monoclinic Ag3Cu7 (C2/m) by DFT (PBEsol) → formation enthalpy 0.09 eV atom⁻¹
monoclinic C12H8AuN5O3 (C2) by rVV10 → formation enthalpy -0.04 eV atom⁻¹
Mn2In (Cmcm) by r2SCAN meta-GGA (remark: not the ground state; doubtful: it relaxed to a cell whose proportions differ from the given one's by over 8%) → formation enthalpy 0.01 eV atom⁻¹
trigonal Pd3SnSSe4 (P3m1) by PET-MAD-S 1.6 (machine-learned potential) (remark: doubtful: it includes the strain energy of another functional's geometry) → formation enthalpy -0.28 eV atom⁻¹
monoclinic Sc4CuO7 (C2/m) by MACE-MPA-0 (machine-learned potential) → formation enthalpy -3.03 eV atom⁻¹
trigonal Ga4N2AsSb (P3m1) by DFT (PBEsol) → formation enthalpy -0.12 eV atom⁻¹
tetragonal SrPtGe3 (I4mm) by DFT-LDA (remark: doubtful: it includes the strain energy of another functional's geometry) → formation enthalpy -0.68 eV atom⁻¹
BaSrAg2BiSb (Imm2) by DFT-LDA (remark: doubtful: it includes the strain energy of another functional's geometry) → formation enthalpy -0.72 eV atom⁻¹
rhombohedral Ag2HfTeO6 (R3) by r2SCAN meta-GGA → formation enthalpy -1.65 eV atom⁻¹
orthorhombic VIr5 (Cmmm) by MACE-MPA-0 (machine-learned potential) → formation enthalpy -0.31 eV atom⁻¹
tetragonal Mn3PtNi4 (I4/mmm) by r2SCAN meta-GGA (remark: doubtful: it includes the strain energy of another functional's geometry) → formation enthalpy -0.17 eV atom⁻¹
orthorhombic MgPtSi (Pnma) by r2SCAN meta-GGA → formation enthalpy -0.78 eV atom⁻¹
tetragonal ScTiFe2C (P4/mmm) by DFT (PBEsol) → formation enthalpy -0.19 eV atom⁻¹
tetragonal TaAg2Cu (P4/mmm) by HSE06 hybrid DFT (remark: doubtful: it includes the strain energy of another functional's geometry) → formation enthalpy 0.27 eV atom⁻¹
HfVCSi (R3m) by DFT (PBEsol) → formation enthalpy -0.56 eV atom⁻¹
orthorhombic ordered GeAs0.5P0.5 (Amm2) by r2SCAN meta-GGA → formation enthalpy 0.09 eV atom⁻¹